dissociation of adsorbed CH2CO into adsorbed CH2 and CO on the Si-terminated CoSi2(111) surface; rev-vdW-DF2 (remark: not checked against measurements); reaction energy (each species adsorbed separately): -0.13 eV
Si(100)-(2×1):Cl with one Cl on each dimer atom, etch step (*Si)GeCl3 → *SiCl + GeCl2(g) (GeCl2 leaving; once the site has reacted with 2 Cl2; Ge in place of the reacting Si atom), 1.18 nm² supercell; r2SCAN+rVV10 (remark: this method missed its lab check on desorption; includes the strain of a crowded layer); reaction energy (to the separated products): -0.34 eV; desorption energy of the gaseous product: 0.36 eV
the reaction Mo(N(CH3)2)2(NH3)* → Mo(N(CH3)2)2(NH2)* + H* on Mo/N-terminated β-Mo2N(001); r2SCAN+rVV10//rev-vdW-DF2 (remark: this method puts whole depositions too far uphill); reaction energy (each species adsorbed separately): -0.09 eV
amorphous Al2O3 surface bearing 7.2 OH groups per nm², reaction O-[C4H12NSi]* + MoCl5 → O-MoCl4* + [C4H12NSi]Cl at a full inhibitor layer of bis(dimethylamino)dimethylsilane (bound by SiMe2(NMe2)2 + H* → SiC4H12N* + C2H7N; 1.8 per nm²), less one molecule per cell,, surface cell area 1.11 nm²; r2SCAN+rVV10 (remark: not checked against measurements; one patch of a glass that a learned potential made; other bonds change too; the slab has a lower form); reaction energy (from the separated reactants to the adsorbed products): -1.14 eV; reaction energy (from the separated reactants to the separated products): -0.71 eV
elementary step Al(CH3)* → Al* + CH3* on the (111) surface of molybdenum; optB88-vdW//rev-vdW-DF2 (remark: this method puts whole depositions too far uphill); reaction energy (each species adsorbed separately): -0.20 eV
hydroxylated m-ZrO2(-111), bridging OH coverage 4.5 nm⁻², reaction O-[C6H11]* + Ru(EtCp)2 → O-Ru(EtCp)* + [C6H11]EtCp (Ru(EtCp)2 = bis(ethylcyclopentadienyl)ruthenium) at a full inhibitor layer of 3-hexyne (bound by hexyne + H* → C6H11*; 3.0 per nm²), less one molecule per cell,, surface cell area 1.33 nm²; ωB97M-V//r2SCAN+rVV10 (remark: not checked against measurements; other bonds change too; the reference layer relaxed to a lower form; the separated products may be too high); reaction energy (from the separated reactants to the separated products): 1.49 eV
dissociation of adsorbed CNH into adsorbed CN and H on Mo/Si-terminated tetragonal MoSi2(110); optB88-vdW//rev-vdW-DF2 (remark: not checked against measurements); reaction energy (each species adsorbed separately): 0.37 eV
*Al(CH3)2ClF → *Al(CH3)2Cl + *F on RuAl(100) (Al-terminated); r2SCAN+rVV10//rev-vdW-DF2 (remark: this method puts whole depositions too far uphill); reaction energy (each species adsorbed separately): 0.26 eV
CH2OH(a) → CHOH(a) + H(a) on Ti5Si3(0001)-Si/Ti; RPBE//rev-vdW-DF2 (remark: not checked against measurements; its magnetic state may differ from rev-vdW-DF2's; the program warned about an electronic state); reaction energy (each species adsorbed separately): -0.61 eV
hydroxylated cubic bixbyite In2O3(111) with 3.4 bridging OH groups per nm², reaction OH* + MeSO3H → O3SMe* + H2O (surface group's replacement), 1.78 nm² supercell; r2SCAN+rVV10 (remark: not checked against measurements); reaction energy (from the separated reactants to the separated products, at the best site found): -1.82 eV
surface reaction CH2C(O)CHNCH2O_ads → CH2NCHC(CH2)O_ads + O_ads on single-crystal Cu(111); rev-vdW-DF2 (remark: not checked against measurements); reaction energy (each species adsorbed separately): 0.61 eV
*SiICH3 → *CH3 + *SiI on the Si-terminated (112) facet of tetragonal-phase WSi2; rev-vdW-DF2 (remark: not checked against measurements); reaction energy (each species adsorbed separately): -0.18 eV